Formula	Space group	Case	Method	DOS within ~0.4 eV of EF [states/eV per atom]
rhombohedral Ag4 Ge1 Sb3 Te8	R3̄m, No. 166	neutral Ge-on-Te antisite (Ge_{Te}) (next to 3 Ag and 3 Sb), supercell size: 32 atoms	r²SCAN-L	0.364